compound, symmetry, case, functional, remark, γ_surf [J m-2], lab value
Co2AlSi2, P-3m1, "(11-20) facet, 3.9 Å thick", PBEsol, -, 1.88, -
ordered Mg0.5Zn0.5Se, R3m, "(11-20) facet, 8.2 Å thick", PET-OMAD-S (machine-learned potential), -, 0.41, -
Hg, P6/mmm, "(11-20) facet, 11.2 Å thick", PET-OMat-S (machine-learned potential), -, 0.05, -
tetragonal SiS2, I-42d, "(110) surface, 14.0 Å film", PET-OMAD-S (machine-learned potential), -, 0.67, -
WP2, Cmc2_1, "(010) facet, 11.1 Å thick", PBE, doubtful: it includes the strain energy of another functional's geometry, 1.40, -
ordered Sc0.5In0.5N, P3m1, "(11-20) facet, 8.9 Å thick", PBEsol, doubtful: it includes the strain energy of another functional's geometry, 1.54, -
In3PAs2, P3m1, "(11-20) facet, 6.5 Å thick", PET-OMat-S (machine-learned potential), -, 0.51, -
TiNbInC, P-6m2, "(11-20) facet, 4.7 Å thick", r2SCAN, doubtful: it includes the strain energy of another functional's geometry, 2.22, -
TiAs, P6_3/mmc, "(11-20) facet, 5.5 Å thick", PBE, -, 1.38, -
ZrTiW2N2, Amm2, "(010) surface, 14.1 Å film", r2SCAN, doubtful: it includes the strain energy of another functional's geometry, 2.18, -
galena (PbS), Fm-3m, "(001) facet, 6.0 Å thick", LDA, doubtful: it includes the strain energy of another functional's geometry, 0.23, -
CrNiTe2, P-3m1, "(11-20) facet, 8.0 Å thick", PBE, -, 0.45, -
In2AlN3, Imm2, "(010) facet, 10.2 Å thick", revTPSS, doubtful: it includes the strain energy of another functional's geometry, 1.60, -
Ni3Ga, Pm-3m, "(111) facet, 8.3 Å thick", PET-OMat-S (machine-learned potential), -, 1.63, -
Ge3SSeTe, Cm, "(010) surface, 10.0 Å film", PW91, -, 0.22, -
dhcp Al, -, "(0001) facet, 11.8 Å thick", SCAN, -, 0.95, Al (Fm-3m): mean surface energy 0.98 J/m² (crystal-vapor)